Computed values

* 1 ML H(fcc)/Ru(0001), S atom (bonded to 3 Ru of the surface) of adsorbed atomic S, coverage 0.99 per nm²: PBEsol ΔSCF on r2SCAN+rVV10 geometries S 2p3/2 XPS peak position on a Fermi-referenced binding-energy scale calibrated with one measured line 161.77 eV
* clean (110)-oriented NiAl surface, S atom (in F3S; bonded to 3 F, and to Ni of the surface) of reacted SF6 (split into F3S (on Ni) and 3 × F (on Al)), coverage 1.08 per nm²: r2SCAN ΔSCF on r2SCAN+rVV10 geometries (remark: its lab check passed, but had no case like this; other products may be lower) S 2p3/2 XPS peak position on a Fermi-referenced binding-energy scale calibrated with one measured line 167.43 eV
* dried amorphous SiO2 substrate with exposed, strained silicon sites and 1.4 × 10¹⁴ free OH groups per cm², S atom (bonded to H and C, and to Si of the surface) of intact adsorbed MeSH, coverage 0.69 per nm²: PBEsol ΔSCF on r2SCAN+rVV10 geometries (remark: its lab check passed, but had no case like this; one small patch, and a learned potential made the glass; the surface is metastable, as it has a lower form) S 2p3/2 binding energy (referenced to the vacuum level of the adsorbate-free surface, calibrated to one measured line) 171.13 eV
* clean Ir(111), S atom (bonded to 2 H, and to Ir of the surface) of intact adsorbed H2S, coverage 0.98 per nm²: RPBE ΔSCF on r2SCAN+rVV10 geometries (remark: at best metastable, as a reacted form is lower) S 2p3/2 XPS peak position on a Fermi-referenced binding-energy scale calibrated with one measured line 163.92 eV
* (111)-oriented CoSi2 with a bare surface ending in the atomic planes Si, Co, Si, S atom (bonded to C, and to Si of the surface) of intact adsorbed COS, coverage 0.91 per nm²: r2SCAN ΔSCF on r2SCAN+rVV10 geometries (remark: its lab check passed, but had no case like this; at best metastable, as a reacted form is lower) S 2p3/2 XPS peak position on a Fermi-referenced binding-energy scale calibrated with one measured line 161.86 eV
* Si(100)-(2×1) with two H atoms per dimer, one at each end, S atom (bonded to 2 Si of the surface) of adsorbed atomic S, coverage 0.85 per nm²: PBEsol ΔSCF on r2SCAN+rVV10 geometries (remark: its lab check passed, but had no case like this; a bond of the surface opens) S 2p3/2 binding energy (referenced to the vacuum level of the adsorbate-free surface, calibrated to one measured line) 166.60 eV
* zinc-blende ZnS(110), with one H2S for each top Zn, a third of them split into SH and H, surface S atom (bonded to H and Zn, and to Hf of the adsorbate; accepting an H bond from S, donating an H bond to S; level with the adsorbate-free surface's top heavy atom) beside the adsorbed product of the step S-H* + Hf(NMe2)4 → S-Hf(NMe2)3* + HNMe2, coverage 0.82 per nm²: HSE06 ΔSCF on r2SCAN+rVV10 geometries (remark: its lab check passed, but had no case like this; the surface is metastable, as it has a lower form; the product may have lower forms) S 2p3/2 binding energy (referenced to the vacuum level of the adsorbate-free surface, calibrated to one measured line) 166.67 eV, S 2p3/2 binding energy shift relative to the substrate peak 0.31 eV
* Mo(110) slab with a p(2×1) array of O adatoms in threefold-coordinated hollows (½ monolayer), S atom (bonded to 2 H, and to Mo of the surface) of intact adsorbed H2S, coverage 0.89 per nm²: r2SCAN ΔSCF on r2SCAN+rVV10 geometries (remark: at best metastable, as a reacted form is lower) S 2p3/2 XPS peak position on a Fermi-referenced binding-energy scale calibrated with one measured line 164.14 eV
* clean Rh(111), S atom (bonded to 3 Rh of the surface) of reacted H2S (split into S (on Rh) and 2 × H (on Rh)), coverage 1.01 per nm²: RPBE ΔSCF on r2SCAN+rVV10 geometries (remark: other products may be lower) S 2p3/2 XPS peak position on a Fermi-referenced binding-energy scale calibrated with one measured line 161.75 eV
* clean (110)-oriented RuAl surface, S atom (bonded to 2 H, and to 2 Ru of the surface) of intact adsorbed H2S, coverage 1.00 per nm²: PBEsol ΔSCF on r2SCAN+rVV10 geometries (remark: its lab check passed, but had no case like this; at best metastable, as a reacted form is lower) S 2p3/2 XPS peak position on a Fermi-referenced binding-energy scale calibrated with one measured line 164.23 eV
* bare, unpassivated (0001) surface of the α polymorph of Al2O3, S atom (bonded to 2 H, and to Al of the surface; donating an H bond to O) of intact adsorbed H2S, coverage 0.73 per nm²: HSE06 ΔSCF on r2SCAN+rVV10 geometries (remark: its lab check passed, but had no case like this; at best metastable, as a reacted form is lower) S 2p3/2 binding energy (referenced to the vacuum level of the adsorbate-free surface, calibrated to one measured line) 170.06 eV
* TiN(111), with a full layer of O in the places of the next N, and H on one O in three, S atom (in CH3O3S, which has no bond to the surface; bonded to 3 O and C; accepting an H bond from O) of reacted MeSO3H (split into CH3O3S (with no bond to the surface) and H (on O)), coverage 1.08 per nm²: RPBE ΔSCF on r2SCAN+rVV10 geometries (remark: its lab check passed, but had no case like this; an idealized termination; other products may be lower; the hole is probably overscreened in this small cell) S 2p3/2 XPS peak position on a Fermi-referenced binding-energy scale calibrated with one measured line 168.30 eV